At the rev-vdW-DF2 level, MoO(H2O)(NH)* on the Mo/N-terminated β-Mo2N(001) surface shows a longest O-H bond length in the adsorbate of 0.99 Å.